Computed values

Calculations on Rh2GeAs (Pmn21) with r²SCAN yield a density of 9.57 g/cm³, an energy above competing phases of -20 meV/atom, a cohesive energy of 4.99 eV/atom and a states at Fermi level of 0.16 per eV per atom.
Calculations on Nd3Y2Ge3 (P63/mcm) with r²SCAN yield a density of 6.36 g/cm³, an energy above competing phases of 13 meV/atom and a states at Fermi level of 0.65 per eV per atom.
Calculations on Al2Ti3N4 (P-3m1) with r²SCAN yield a density of 4.65 g/cm³, an energy above competing phases of 188 meV/atom, a cohesive energy of 6.00 eV/atom and a states at Fermi level of 0.37 per eV per atom.
Calculations on La2AlB10 (I-4m2) with r²SCAN yield a density of 4.50 g/cm³, an energy above competing phases of 54 meV/atom, a cohesive energy of 6.20 eV/atom and a states at Fermi level of 0.18 per eV per atom.
Calculations on Nb4MoTe4 (I4/m) with r2SCAN+rVV10 yield a density of 7.72 g/cm³, an energy above competing phases of 14 meV/atom and a cohesive energy of 5.24 eV/atom.
With r²SCAN, we obtain for Zr9O2N4 (P-3c1) a density of 6.97 g/cm³, an energy above competing phases of 29 meV/atom, a cohesive energy of 6.90 eV/atom and a states at Fermi level of 0.37 per eV per atom.
Calculations on HoSc3Se (Pbcm) with r²SCAN yield a density of 5.07 g/cm³, an energy above competing phases of 20 meV/atom and a states at Fermi level of 0.68 per eV per atom.
With r2SCAN+rVV10, we obtain for Hg2CdTe2S (Cmc21) a density of 7.10 g/cm³, an energy above competing phases of 56 meV/atom and a cohesive energy of 2.13 eV/atom.